Formula; Space group; Case; Theory; Remark; Highest phonon wavenumber at q = 0 (without LO–TO splitting) [cm⁻¹]
ZnHgSTe; R3m, rhombohedral; pressurized to 4 GPa; PET-MAD-S 1.6 (machine-learned potential); without LO-TO splitting; 315
B₂NP; Cmm2, orthorhombic; pressurized to 1.5 GPa; GFN1-xTB (tight binding); without LO-TO splitting; 1194